DFT results

DFT-PBEsol run on Ga5P2As3 in Imm2, (100) surface, 5.9 Å film finished: IP = 5.16 eV